DFT results

| formula | space group | theory | result | observed |
|---|---|---|---|---|
| Mo3Al4B2 | P2/c | PET-OMat, harmonic, on a structure that the potential relaxed and DFT didn't | lowest zone-center optical phonon frequency (MLIP, imaginary shown as negative) 35 cm^-1; highest zone-centre mode wavenumber from an ML force field neglecting LO/TO splitting 724 cm^-1; lowest phonon frequency at cell-doubling wavevectors from a machine-learning potential (negative if imaginary) 16 cm^-1; most negative phonon frequency (MLIP, 0 if no imaginary modes) 0 cm^-1; maximum phonon frequency (machine-learning potential) 742 cm^-1; mean phonon frequency ⟨ω⟩ (MLIP) 315 cm^-1 | - |
| CuMgGe3N5 | P21/c | r2SCAN+rVV10 | crystallographic density D_x 5.23 g cm⁻³; signed distance to the hull of all other phases (positive above) 39 meV/atom; cohesive energy 4.59 eV/atom | - |
| LiAl(CO3)2·10H2O | P-1 | r2SCAN+rVV10 | G-modulus 14 GPa; elastic modulus 35 GPa | - |
| boron (B) | Pnnm | r²SCAN | G-modulus 247 GPa; elastic modulus 544 GPa | B (phase not stated): shear modulus 179.2 GPa, Young's modulus 380 GPa (fiber, along fiber axis) |